| crystal | symmetry | system | functional | result |
|---|---|---|---|---|
| Bi2WO6 | Aea2 | - | HSE06 with spin-orbit coupling | share of the conduction edge's spins on one axis in HSE06 92 %; spin splitting at the conduction edge in HSE06 152 meV; band gap with spin-orbit coupling in HSE06 3.48 eV; share of the valence edge's spins on one axis in HSE06 75 %; spin splitting at the valence edge in HSE06 0.000 meV; linear coefficient of the valence edge's spin splitting in HSE06 0.06 eV Å |
| CaCdO2 | Fd-3m | - | r²SCAN | bulk modulus 131 GPa |
| C15 Laves phase BaPd2 | Fd-3m | spin-orbit: if heavy | r²SCAN | resistivity at 300 K of a square wire 8 nm wide in r2SCAN, with any correction for spin-orbit coupling 99.7 μΩ cm |
| tetrarooseveltite (BiAsO4) | - | (1 1 4) surface plane | r²SCAN | surface energy 0.64 J/m² |